Simulation summary

Mo4SSe7 in Pm, -1.5% biaxial strain in the (001) plane / rev-vdW-DF2 (remark: doubtful) / mean electron effective mass 0.51 m_e
orthorhombic SbSBr (antimony sulfobromide) in Pnma, orthorhombic / DFT (LDA) / mean electron effective mass 0.32 m_e
monoclinic LiNbO3 (lithium niobate) in C2/m, monoclinic, uniaxial [010] strain of +1% / r²SCAN+rVV10 (remark: doubtful) / mean electron effective mass 1.36 m_e
orthorhombic GeHfO8Zr2 in Imm2, orthorhombic / PBE+U / mean electron effective mass 0.63 m_e
HfSi3O8 in C2 / PBEsol+U / mean electron effective mass 0.70 m_e
InSc4N5 in R-3m / DFT-PBEsol / mean electron effective mass 0.36 m_e
GaAl7As4Sb4 in Cm, +3% biaxial strain in the (100) plane, other dimensions held / DFT-PBEsol (remark: doubtful: the gap is so narrow that the bands may be inverted) / mean electron effective mass 0.08 m_e
Ba3SrTe4 in Pm-3m, -2% uniaxial strain along [110] / DFT-PBEsol / mean electron effective mass 0.35 m_e
orthorhombic HfO6Sr2Ti in Amm2, orthorhombic, under biaxial strain of +3% in the (001) plane / DFT-r2SCAN (remark: doubtful) / mean electron effective mass 2.98 m_e
rhombohedral AlCdInO4 in R3m, rhombohedral, +1.6% biaxial (11-20) strain at constant perpendicular cell length / DFT-PBEsol / mean electron effective mass 0.20 m_e
rhombohedral AlGaO6Sc2 in R3, rhombohedral / BLYP / mean electron effective mass 0.65 m_e
cubic CdIn4MgS8 in F-43m, cubic / DFT-r2SCAN / mean electron effective mass 0.17 m_e
monoclinic CN4Si2 in P21/m, monoclinic / GFN1-xTB (tight binding) / mean electron effective mass 0.86 m_e
monoclinic LiO6SbZr2 in C2/m, monoclinic / DFT (LDA) / mean electron effective mass 0.83 m_e
defect chalcopyrite mercury gallium selenide, +2% biaxial (001) strain at constant perpendicular cell length / DFT-r2SCAN / mean electron effective mass 0.14 m_e
rhombohedral STe4Zn5 in R3m, rhombohedral, +2.4% biaxial (0001) strain at constant perpendicular cell length / DFT-PBEsol / mean electron effective mass 0.10 m_e
orthorhombic CdNa2Se2 in Ibam, orthorhombic / DFT (LDA) / mean electron effective mass 0.16 m_e
rhombohedral La2O6SnSr in R32, rhombohedral / DFT-PBE / mean electron effective mass 0.54 m_e
monoclinic Ga2InO6Y in Cm, monoclinic, uniaxial [100] strain of -1.2% / DFT-PBE / mean electron effective mass 0.27 m_e
orthorhombic BGa2P3 in Imm2, orthorhombic, under biaxial strain of -3% in the (001) plane / RPBE / mean electron effective mass 0.30 m_e
orthorhombic Cl4MnNa2 in Pbam, orthorhombic, uniaxial [001] strain of +1.5% / DFT-PBE (remark: doubtful) / mean electron effective mass 2.98 m_e
tetragonal O3Sn2Zn in P4mm, tetragonal / DFT (LDA) (remark: doubtful) / mean electron effective mass 0.82 m_e
rhombohedral C5GeSn6 in R3, rhombohedral / DFT-PBEsol (remark: doubtful: the gap is so narrow that the bands may be inverted) / mean electron effective mass 0.05 m_e
monoclinic N4Si2Zr in Pm, monoclinic, uniaxial [010] strain of -3.6% / DFT (LDA) (remark: doubtful: the k-points may have missed a band edge, or a crossing of bands) / mean electron effective mass 1.06 m_e